LaYSc2O8 (Cm, monoclinic) | LDA | electron effective mass m*: 1.66 m₀
Hf2V3Fe (R-3m, rhombohedral), tantalum at the hafnium position, 1 in every 8 substituted | WC | density of states within about 0.4 eV of the Fermi energy: 0.947 states/eV per atom
Au3Sb2, slab cut parallel to the (0001) plane, about 8 Å thick, with platinum in place of the outermost gold | v2-sregTM | density of states within about 0.2 eV of the Fermi energy: 0.550 states/eV per atom
SrCaAg(001) (C2/m, monoclinic), 14.5 Å thick film | GGA-PBEsol | workfunction: 2.70 eV
Sr3ZnIn(010) (Cmcm, orthorhombic), 10.8 Å thick film | v2-sregTM | density of states within about 0.2 eV of the Fermi energy: 0.723 states/eV per atom
Co2NiAl3 (P4/mmm, tetragonal) | vdW-DF-cx | density of states within about 0.4 eV of the Fermi energy: 0.546 states/eV per atom
BaSrCdPBi (Cmc21, orthorhombic) | r²SCAN+SOC (remark: doubtful: the gap is so narrow that the bands may be inverted) | electron effective mass m*: 0.11 m₀
Ir3Co(100) (Imm2, orthorhombic), 6.7 Å thick film | r²SCAN | theoretical band gap Eg: 0.00 eV
Ba2Sc2O5 (P4/mmm, tetragonal), yttrium at the barium position (8-fold site), 1 in every 8 substituted | N12 (remark: doubtful) | total spin moment ms of the cell: 0.185 μ_B | maximum local spin moment: 0.007 μ_B
Sr2LaAg6, (10-10) film, about 14 Å thick ({11-20} on the underlying hexagonal axes), with Cd for the outermost Ag | r²SCAN | workfunction: 3.57 eV
V3C(010) (Cmcm, orthorhombic), 12.6 Å thick film | optPBE-vdW | theoretical band gap Eg: 0.00 eV
Cr3As (Pm-3n, cubic), neutral carbon in an interstitial position, simulation box of 32 atoms | r²SCAN | maximum host-atom displacement: 0.373 angstrom
KInO2 (R-3m, rhombohedral), zinc at the indium position, 1 in every 7 substituted | r²SCAN+D3(BJ) | substitution energy: 2.95 eV
K2PdO2 (Cmc21, orthorhombic), sodium at the potassium position (18-fold site), 1 in every 12 substituted | HSE | theoretical widest DOS gap near the Fermi level EF: 3.276 eV | theoretical energy gap between occupied and unoccupied states: 3.276 eV
Mg3TiRh4 (R-3m), (10-10) surface, 3.8 Å film | HSE (remark: doubtful) | density of states within about 0.2 eV of the Fermi energy: 0.368 states/eV per atom
GeBiTe3 (P-31m), sheet, 3 layers | HSE06+D3(BJ) | theoretical band gap Eg: 1.07 eV